Simulation summary

- LaMgRh (space group Pnma), (001) surface, ending in La over Rh: r²SCAN electron work function 2.73 eV